First-principles data

[optB88-vdW on rev-vdW-DF2 geometries] pristine (010) surface of β-Ga2O3, ordered monolayer of the amine C6H7N (R-NH2 → RNH2*, R = phenyl), 1.46 molecules per nm², 1 per cell (remark: not checked against measurements; the uncoated surface has a lower, rebuilt form): reaction energy per molecule relative to the uncoated surface and gas-phase molecules (negative = favorable) = -2.09 eV
[r2SCAN+rVV10 on rev-vdW-DF2 geometries] adsorbate-free rutile-type GeO2(110), ordered monolayer of the thiol C8H18S (R-SH → RS* + H*, R = octyl, H* on a surface anion), 3.74 molecules per nm², 2 per cell (remark: not checked against measurements; sensitive to the slab's thickness): reaction energy per molecule relative to the uncoated surface and gas-phase molecules (negative = favorable) = -2.02 eV